At the DFT-r2SCAN level, an interstitial O2 molecule in amorphous In-Ga-Zn oxide (In:Ga:Zn = 5:1:3) (at a site beside a void where it rests at charge 0 as a triplet O2 molecule, with O bonded to Zn at 2.40 Å, In at 2.62 Å, and O bonded to no metal) (remark: a learned potential made the glass; not checked against measurements, and a related check on crystals missed; one site in one model) shows a transition level below conduction band (0/-2) of 0.13 eV.
At the DD-PBE0 level, interstitial oxygen in amorphous indium gallium zinc oxide (In:Ga:Zn = 1:1:4) (at a site where it rests at charge 0 as a peroxide ion, with O bonded to Zn at 2.00 Å, In at 2.23 Å, and O bonded to Zn at 1.97 Å, Zn at 1.98 Å) (remark: a learned potential made the glass; not checked against measurements, and a related check on crystals missed; a single hole may be bound too weakly; one site in one model; includes a lasting rearrangement of the glass; a lower form of another sort isn't counted) shows a transition level below conduction band (0/-1) of 1.10 eV, a transition level below conduction band (-1/-2) of 1.72 eV, a transition level above valence band (0/-1) of 2.20 eV and a transition level above valence band (-1/-2) of 1.58 eV.
At the DFT-r2SCAN level, a-InGaZnO (In:Ga:Zn = 2:3:1) with one O atom replaced by F (at an O site originally bonded to Ga at 1.83 Å, In at 2.01 Å, In at 2.33 Å) (remark: a learned potential made the glass; not checked against measurements; one site in one model; the ion has left its site, so it's more like an interstitial near a neutral vacancy) shows a transition level below conduction band (+1/-1) of -0.14 eV.
According to HSE06 (relaxed in HSE06), interstitial oxygen in amorphous indium gallium zinc oxide (In:Ga:Zn = 10:1:1) (at a site where it rests at charge 0 as a peroxide ion, with O bonded to In at 2.12 Å, Ga at 2.15 Å, and O bonded to In at 2.17 Å, In at 2.18 Å) (remark: a learned potential made the glass; not checked against measurements, and a related check on crystals missed; the RPA puts such levels lower in energy; one site in one model) has a transition level below conduction band (0/-2) of 0.67 eV.
At the DFT-r2SCAN level, a-InGaZnO (In:Ga:Zn = 2:1:1) with one O atom replaced by N (at an O site originally bonded to In at 2.10 Å, In at 2.17 Å, In at 2.19 Å, In at 2.38 Å) (remark: a learned potential made the glass; not checked against measurements, and a related check on crystals missed; a single hole may be bound too weakly; one site in one model) shows a transition level below conduction band (0/-1) of 0.79 eV and a transition level above valence band (0/-1) of 0.60 eV.
According to DD-PBE0, N_O in amorphous Ga-Zn oxide (Ga:Zn = 5:1) (at an O site originally bonded to Ga at 1.90 Å, Ga at 1.92 Å, Zn at 2.01 Å, Zn at 2.12 Å) (remark: a learned potential made the glass; not checked against measurements, and a related check on crystals missed; one site in one model) has a transition level below conduction band (+1/-1) of 2.11 eV and a transition level above valence band (+1/-1) of 2.58 eV.
According to HISS, N_O in amorphous Ga-Zn oxide (Ga:Zn = 1:1) (at an O site originally bonded to Ga at 1.92 Å, Ga at 1.96 Å, Zn at 2.00 Å, Zn at 2.21 Å) (remark: a learned potential made the glass; not checked against measurements, and a related check on crystals missed; one site in one model) has a transition level below conduction band (+1/-1) of 2.27 eV and a transition level above valence band (+1/-1) of 1.59 eV.
At the HSE06 (relaxed in HSE06) level, V_O in low-density a-InGaZnO4 (4.75 g/cm³) (mean over samples) (remark: a learned potential made the glass; not checked against measurements; the RPA puts such levels lower in energy) shows a transition level below conduction band (+2/0, between each charge's most stable site) of 0.23 eV.
At the DFT-HSE06 level, F on O's site in amorphous In-Ga oxide (In:Ga = 2:1) (at an O site originally bonded to In at 2.16 Å, In at 2.17 Å, In at 2.25 Å, In at 2.30 Å) (remark: a learned potential made the glass; not checked against measurements; one site in one model; may include the glass's own relaxation; includes a lasting rearrangement of the glass) shows a transition level below conduction band (+1/-1) of -1.37 eV.
At the DFT-HSE06 level, interstitial O in amorphous In-Zn oxide (In:Zn = 1:1) (at a site where it rests at charge 0 as a peroxide ion, with O bonded to Zn at 2.08 Å, In at 2.18 Å, and O bonded to Zn at 1.96 Å, In at 2.19 Å, Zn at 2.36 Å) (remark: a learned potential made the glass; not checked against measurements, and a related check on crystals missed; the RPA puts such levels lower in energy; one site in one model) shows a transition level below conduction band (0/-2) of 0.67 eV.
According to DFT-HSE06, N_O in amorphous In-Ga oxide (In:Ga = 1:1) (at an O site originally bonded to Ga at 1.84 Å, Ga at 1.85 Å, In at 2.18 Å) (remark: a learned potential made the glass; not checked against measurements, and a related check on crystals missed; a single hole may be bound too weakly; one site in one model) has a transition level below conduction band (+1/0) of 1.55 eV, a transition level below conduction band (0/-1) of 1.06 eV, a transition level above valence band (+1/0) of 1.00 eV and a transition level above valence band (0/-1) of 1.50 eV.
At the DD-PBE0 level, N_O in amorphous In-Zn oxide (In:Zn = 1:2) (at an O site originally bonded to Zn at 2.02 Å, Zn at 2.04 Å, In at 2.09 Å, In at 2.16 Å) (remark: a learned potential made the glass; not checked against measurements, and a related check on crystals missed; a single hole may be bound too weakly; one site in one model) shows a transition level below conduction band (+1/0) of 0.65 eV, a transition level below conduction band (0/-1) of 0.80 eV, a transition level above valence band (+1/0) of 2.08 eV and a transition level above valence band (0/-1) of 1.93 eV.
At the DFT-r2SCAN level, oxygen vacancy (V_O) in a-Ga2O3 (180-atom sample no. 5) (remark: a learned potential made the glass; not checked against measurements; the RPA puts such levels lower in energy; corrected for the glass's own relaxation) shows a transition level below conduction band (+2/0, between each charge's most stable site) of -0.02 eV.
At the DFT-HSE06 level, Cl_O in amorphous In-Ga oxide (In:Ga = 1:2) (at an O site originally bonded to Ga at 1.83 Å, In at 2.06 Å, In at 2.15 Å) (remark: a learned potential made the glass; not checked against measurements; one site in one model) shows a transition level below conduction band (+1/-1) of -0.35 eV.
According to r2SCAN+rVV10 + spin-orbit coupling, the H adatom defect in free-standing monolayer h-BN (remark: the conduction band edge is a weakly bound state; such values missed their lab check) has a transition level below conduction band (+1/0) of 3.23 eV and a transition level below conduction band (0/-1) of 2.82 eV.
According to DD-PBE0, V_O in a-In-Zn-O (In:Zn = 1:5) (mean over samples) (remark: a learned potential made the glass; not checked against measurements; some of its traps are shallow in r2SCAN, and may ionise in a larger cell) has a transition level below conduction band (+2/0, between each charge's most stable site) of -0.02 eV.
According to DFT-HSE06, O-vacancy defect in a-In-Ga-Zn-O of metal composition In:Ga:Zn = 3:1:2 (atomic) (mean over 3 sites with 2 In + 1 Ga + 1 Zn around the O site) (remark: a learned potential made the glass; not checked against measurements; the RPA puts such levels lower in energy; leaves out sites that trap nothing; some of its traps are shallow in r2SCAN, and may ionise in a larger cell) has a transition level below conduction band (+2/0) of -0.40 eV and a transition level below conduction band (+2/0, with both charges kept at one site) of -0.14 eV.
At the DD-PBE0 level, an H-occupied O vacancy in amorphous Ga-Zn oxide with Ga:Zn = 1:5 (mean over sites) (remark: a learned potential made the glass; not checked against measurements; some of its traps are shallow in r2SCAN, and may ionise in a larger cell) shows a transition level below conduction band (+1/-1) of -0.13 eV and a transition level below conduction band (+1/-1, after any downhill hop at each charge) of -0.19 eV.
At the HISS level, self-trapped holes (a peroxide at charge +2) in amorphous In-Ga-Zn oxide (In:Ga:Zn = 1:4:1) (on atoms within a few Å of an O site at the top of the valence band, originally bonded to Ga at 1.82 Å, Ga at 1.91 Å, In at 2.10 Å) (remark: a learned potential made the glass; not checked against measurements, and a related check on crystals missed; a single hole may be bound too weakly; one site in one model) shows a transition level below conduction band (+1/0) of 3.05 eV and a transition level above valence band (+1/0) of 0.94 eV.
At the DD-PBE0 level, N_O in amorphous In-Zn oxide (In:Zn = 5:1) (at an O site originally bonded to In at 2.09 Å, In at 2.10 Å, In at 2.16 Å) (remark: a learned potential made the glass; not checked against measurements, and a related check on crystals missed; a single hole may be bound too weakly; one site in one model; may include the glass's own relaxation) shows a transition level below conduction band (+1/0) of -0.07 eV, a transition level below conduction band (0/-1) of 0.97 eV, a transition level above valence band (+1/0) of 2.61 eV and a transition level above valence band (0/-1) of 1.57 eV.
According to HISS, interstitial O in amorphous In-Ga oxide (In:Ga = 1:5) (at a site where it rests at charge 0 as a peroxide ion, with O bonded to Ga at 2.00 Å, Ga at 2.02 Å, and O bonded to Ga at 1.86 Å, In at 2.52 Å) (remark: a learned potential made the glass; not checked against measurements, and a related check on crystals missed; a single hole may be bound too weakly; one site in one model) has a transition level below conduction band (0/-1) of 0.75 eV, a transition level below conduction band (-1/-2) of 2.27 eV, a transition level above valence band (0/-1) of 3.52 eV and a transition level above valence band (-1/-2) of 2.00 eV.
According to DFT-r2SCAN, a-InGaZnO (In:Ga:Zn = 1:3:6) with one O atom replaced by F (at an O site originally bonded to Ga at 1.84 Å, Zn at 1.99 Å, Zn at 2.01 Å, Zn at 2.07 Å) (remark: a learned potential made the glass; not checked against measurements; one site in one model; in a larger cell the conduction band may take its electrons) has a transition level below conduction band (+1/-1) of -0.71 eV.
At the DD-PBE0 level, hydrogen interstitial defect in a-Ga-Zn-O, Ga/Zn = 1/2 (156-atom sample no. 2) (remark: a learned potential made the glass; not checked against measurements) shows a transition level below conduction band (+1/-1, between each charge's most stable site, counting only the hydride at -1) of -0.27 eV and a transition level below conduction band (+1/-1, between each charge's most stable site) of -0.17 eV.
According to DD-PBE0, a-InGaZnO (In:Ga:Zn = 3:1:1) with one O atom replaced by Cl (at an O site originally bonded to In at 2.06 Å, In at 2.06 Å, In at 2.17 Å) (remark: a learned potential made the glass; not checked against measurements; one site in one model; includes a lasting rearrangement of the glass) has a transition level below conduction band (+1/-1) of -0.29 eV.
According to DD-PBE0, N_O in amorphous Ga-Zn oxide (Ga:Zn = 2:1) (at an O site originally bonded to Ga at 1.87 Å, Ga at 1.90 Å, Ga at 1.94 Å) (remark: a learned potential made the glass; not checked against measurements, and a related check on crystals missed; a single hole may be bound too weakly; one site in one model) has a transition level below conduction band (+1/0) of 2.65 eV, a transition level below conduction band (0/-1) of 2.08 eV, a transition level above valence band (+1/0) of 1.98 eV and a transition level above valence band (0/-1) of 2.55 eV.
According to HISS, interstitial oxygen in amorphous indium gallium zinc oxide (In:Ga:Zn = 4:2:3) (at a site where it rests at charge 0 as a peroxide ion, with O bonded to Ga at 1.96 Å, Zn at 2.07 Å, and O bonded to Zn at 2.19 Å, In at 2.29 Å, In at 2.37 Å) (remark: a learned potential made the glass; not checked against measurements, and a related check on crystals missed; a single hole may be bound too weakly; one site in one model) has a transition level below conduction band (0/-1) of -0.03 eV, a transition level below conduction band (-1/-2) of 1.67 eV, a transition level above valence band (0/-1) of 3.22 eV and a transition level above valence band (-1/-2) of 1.52 eV.
According to DFT-HSE06, self-trapped holes (a peroxide at charge +2) in amorphous In-Ga-Zn oxide (In:Ga:Zn = 1:1:2) (on atoms within a few Å of an O site at the top of the valence band, originally bonded to Ga at 1.82 Å, Zn at 1.90 Å, Zn at 2.03 Å, Zn at 2.22 Å) (remark: a learned potential made the glass; not checked against measurements, and a related check on crystals missed; a single hole may be bound too weakly; one site in one model; includes a lasting rearrangement of the glass) has a transition level below conduction band (+2/+1) of 1.70 eV, a transition level below conduction band (+1/0) of 1.88 eV, a transition level above valence band (+2/+1) of 0.77 eV and a transition level above valence band (+1/0) of 0.60 eV.